At the r²SCAN level, orthorhombic Hf1 O3 Sn1 (space group Pnma) shows a net magnetic moment μ of 0.00 μB/atom.
At the r²SCAN level, monoclinic Ga8 Gd24 O47 (space group Pm) (remark: the magnetic order is undecided) shows a net magnetic moment μ of 0.53 μB/atom.
At the r2SCANh level, monoclinic Cu1 Na1 O12 U2 V2 (space group P21) shows a net magnetic moment μ of 0.00 μB/atom.
According to r²SCAN, trigonal Au2 C3 Ta4 (space group P-3m1) has a net magnetic moment μ of 0.00 μB/atom.
According to r²SCAN, tetragonal Cd1 Ga2 Ge1 N4 (space group I-42m) has a net magnetic moment μ of 0.00 μB/atom.
At the r²SCAN level, triclinic Cu1 N16 Na15 O16 Si16 (space group P1) shows a net magnetic moment μ of 0.00 μB/atom.
According to r²SCAN, Er2ScNi2 (space group R-3) (remark: 4f moments left out) has a net magnetic moment μ of 0.00 μB/atom.
According to LAK, monoclinic Al2 Mg23 P48 Sr47 (space group Pm) has a net magnetic moment μ of 0.00 μB/atom.